* K2TiF4Cl2 [C2/m]: DFT-r2SCAN (remark: doubtful) hole mass (harmonic mean over directions) 5.500 m_e
* CuAgAl2O4 [P-6m2], (1+1) SL: DFT-PBEsol (remark: doubtful) hole mass (harmonic mean over directions) 6.615 m_e
* CuPS4 [P-1]: r²SCAN+D4 hole mass (harmonic mean over directions) 1.881 m_e
* MgTiF6 [C2/m]: DFT-r2SCAN (remark: doubtful) hole mass (harmonic mean over directions) 3.099 m_e
* YTeH [C2/m]: r²SCAN+rVV10 (remark: doubtful) hole mass (harmonic mean over directions) 0.929 m_e
* Sr2HfS4 [Pbam]: DFT-PBEsol hole mass (harmonic mean over directions) 0.561 m_e, shear modulus (Hill average) 31.24 GPa, Young's modulus (Hill average) 79.31 GPa, Poisson's ratio (Hill average) 0.269, longitudinal speed of sound in a polycrystal 4.564 km/s
* Ba3Ga4O9 [R-3m]: DFT-r2SCAN (remark: doubtful) hole mass (harmonic mean over directions) 1.521 m_e
* Sr2Se5S [P1]: DFT-PBEsol hole mass (harmonic mean over directions) 0.196 m_e, shear modulus (Hill average) 12.72 GPa, Young's modulus (Hill average) 33.81 GPa, highest zone-centre vibration of the computed cell 353.1 cm⁻¹, energy of mixing from SrSe3 and SrS3 in the Pc structure 21.93 meV/atom, Poisson's ratio (Hill average) 0.329
* MgCdHg3O5 [P1]: r²SCAN+rVV10 (remark: doubtful) hole mass (harmonic mean over directions) 2.030 m_e
* Mg2SnGeAs4 [I-4]: DFT-r2SCAN hole mass (harmonic mean over directions) 0.207 m_e, highest zone-centre vibration of the computed cell 297.8 cm⁻¹
* CsLiZnSe2 [I-4m2]: DFT (LDA) hole mass (harmonic mean over directions) 0.512 m_e
* AuIn4AlTe8 [P-42m]: DFT-PBEsol (remark: doubtful) hole mass (harmonic mean over directions) 0.157 m_e
* Cs2ThPbSeS3 [Pm]: DFT-PBEsol (remark: doubtful) hole mass (harmonic mean over directions) 0.509 m_e
* SrAlGaPo4 [I222]: r²SCAN+rVV10 hole mass (harmonic mean over directions) 0.197 m_e
* In3Al2As3P2 [Cm]: DFT-r2SCAN hole mass (harmonic mean over directions) 0.201 m_e, highest zone-centre vibration of the computed cell 416.4 cm⁻¹
* LaMnBiO6 [P312]: DFT-r2SCAN (remark: not the ground state; doubtful) hole mass (harmonic mean over directions) 3.702 m_e
* Zn4SSe2Te [Pmm2]: DFT-PBEsol (remark: doubtful) hole mass (harmonic mean over directions) 0.431 m_e
* NaLi3TiS4 [P-43m]: DFT-PBEsol hole mass (harmonic mean over directions) 1.775 m_e, shear modulus (Hill average) 8.38 GPa, Young's modulus (Hill average) 22.55 GPa, elastic constant C11 48.13 GPa, elastic constant C12 12.61 GPa
* Zn2Pb2SnS5 [R3m]: TASK hole mass (harmonic mean over directions) 0.351 m_e
* CdZn3S2Se2 [Amm2]: MGGAC hole mass (harmonic mean over directions) 0.459 m_e
* distrontium silicate [I4/mmm]: DFT (LDA) hole mass (harmonic mean over directions) 1.147 m_e
* Fr2Li3Br5 [C2/m]: SOGGA hole mass (harmonic mean over directions) 1.113 m_e
* Na2ZnO2 [I4/mmm]: DFT (LDA) (remark: doubtful) hole mass (harmonic mean over directions) 1.798 m_e
* Cd2Zn3Se2Te3 [R3m]: PBEsol+U (remark: doubtful: the gap is so narrow that the bands may be inverted) hole mass (harmonic mean over directions) 0.196 m_e